First-principles data

Ga2TeSe4 (I4/m, #87), ε_[001] = +1%, uniaxial by LDA → hole effective mass m_h* harmonically averaged over directions 1.033 m_e
ReCrV8 (C2/m, #12) by MACE-MPA-0 (machine-learned potential) (remark: without LO-TO splitting) → maximum zone-center phonon frequency (no LO-TO splitting) 288 cm⁻¹
Sc4CoCu3 (P4/mmm) by r2SCAN → polycrystalline transverse sound velocity 2.987 km/s, Debye temperature from elastic constants 388.5 K
PdNi3Mn (I4mm, #107) by PBEsol → density 9.610 g cm⁻³, average nearest-neighbor distance 2.441 Å, a-axis lattice constant 2.944 Å, lattice constant c 13.46 Å, average of the 14 shortest interatomic distances from the Pd site 2.693 Å